Simulation summary

- FrBrCl in C2/m: PET-MAD-S 1.6+D3(BJ) (machine-learned potential) (remark: without LO-TO splitting) highest Γ-point phonon frequency 255 1/cm
- CaTiIr in P4/nmm: PET-OMat-S (machine-learned potential) (remark: without LO-TO splitting) highest Γ-point phonon frequency 282 1/cm
- Cd2Mg4SOTe4 in C2: hybrid DFT (HSE06) calculated min. direct gap 1.802 eV
- SrMgTiPt2 in I-4m2: DFT (PBEsol) (remark: without LO-TO splitting) highest Γ-point phonon frequency 316 1/cm
- NaGaSi in P63/mmc: DFT (PBEsol) ΔEf -0.06 eV/atom
- TaNbAl6 in P4/mmm: hybrid DFT (HSE06) calculated band gap Eg 0.00 eV
- La2CoNiO6 in R-3: HSEsol magnetic moment per atom 0.30 μ_B/atom
- In4AsP3 in Pm-3m, under uniaxial strain of +2% in the [110] direction, other dimensions fixed: DFT (r2SCAN) lowest zone-centre optic mode frequency (negative when imaginary) 43.30 1/cm